When P42/nmc-phase Hf0.75Zr0.25O2 whose cation sites are 6.25% Al and whose O sites are 1.56% vacant, the vacancies compensating the dopant (zero stress, one Hf23Zr7Al2O63 special quasirandom structure (SQS)) is calculated with DFT-r2SCAN (remark: not checked against measurements; the tetragonal cell is distorted, and is tetragonal only on average), the shortest edge of the pseudocubic cell is 5.062 Å, the middle edge of the pseudocubic cell is 5.066 Å and the longest edge of the pseudocubic cell is 5.193 Å.

When substitutional O on the N site near the interface of Al2O3 on GaN(0001) (1.1 Å into the GaN from interface 2 (N-face (000-1) GaN against Al2O3), site bonded to 1 Al + 3 Ga) is calculated with DFT-r2SCAN (remark: one site in one model; shallow levels aren't counted), the stable charge across the gap of GaN is 1 e.

When a free-standing (001) slab of monoclinic (P21/c) HfO2 with 6 cation layers (2×1 cell with bare faces: 1 Al substituted for Hf, 1 H_i, 53 Å² cell, dopants in the central layers) is calculated with r2SCAN+rVV10 (remark: not checked against measurements), the mean change on doping in the bond vectors of cation layer 1 (counted from the surface, mean of both faces) is 0.03 Å, the mean change on doping in the bond vectors of cation layer 2 (counted from the surface, mean of both faces) is 0.07 Å and the mean change on doping in the bond vectors of cation layer 3 (counted from the surface, mean of both faces) is 0.13 Å.

We ran HSE06-D3(BJ)//r2SCAN+rVV10 on the reaction As(CH3)3(g) → As(CH3)2* + CH3* (dissociative adsorption; As(CH3)2 goes to the P atom and CH3 to the In atom) at two bonded surface atoms (bare In and bare P) on clean InP(110) (1.47 nm² cell) (remark: r2SCAN+rVV10 missed its lab check on barriers; a higher saddle may lie on the way; a lower path may exist) and found that its activation barrier (from the adsorbed state) is 2.74 eV, its transition-state energy (relative to the separated reactants) is 1.37 eV and its reverse barrier is 2.67 eV.

When the gas-phase formation of WOClF3 and TiCl3F from WOF4 and TiCl4 via ligand exchange is calculated with ωB97X-D3(BJ), the W-F distance (reacting bond in the first reactant) is 1.85 Å, the W-F Mayer bond order (reacting bond in the first reactant) is 1.02, the Hirshfeld charge on the W in the first reactant is 1.01 e, the Ti-Cl distance (reacting bond in the second reactant) is 2.16 Å, the Ti-Cl Mayer bond order (reacting bond in the second reactant) is 1.20 and the Hirshfeld charge on the Ti in the second reactant is 0.42 e.

When the reaction O-SiHCl2* + OH → O-SiCl2(OH)* + H (ligand's substitution by a radical; following O-H* + SiHCl3 → O-SiHCl2* + HCl; the grafted Si is bonded to one O of the surface) on hydroxylated α-cristobalite SiO2(101) (single silanols, 4.9 OH/nm²) (lateral cell size 1.63 nm²) is calculated with HSE06-D3(BJ)//r2SCAN+rVV10, the computed gap of the thin slab with its surface states (before the step) is 7.79 eV, the highest occupied level of the slab (before the step, relative to vacuum) is -9.00 eV, the lowest unoccupied level of the slab (before the step, relative to vacuum) is -1.21 eV, the computed gap of the thin slab with its surface states (after the step, with any gaseous product gone) is 7.70 eV, the highest occupied level of the slab (after the step, with any gaseous product gone, relative to vacuum) is -9.22 eV and the lowest unoccupied level of the slab (after the step, with any gaseous product gone, relative to vacuum) is -1.51 eV.

When the gas-phase protonolysis TS for RhCl3 + (CH3)3CNH2 → Rh((CH3)3CNH)Cl2 + HCl (reaction path with 2S+1 = 1) is calculated with ωB97X-D3(BJ), the magnitude of the imaginary frequency is 159 cm-1 and the total Hirshfeld charge on the first reactant's atoms is -0.07 e.

We ran r2SCAN+rVV10 on a Cl atom (bonded to Hf) of intact adsorbed HfCl4 on bare Pd(111) (coverage 0.95 per nm²) and found that its bond length Cl-Hf is 2.35 Å and its height above the adsorbate-free surface's top heavy atom is 4.6 Å.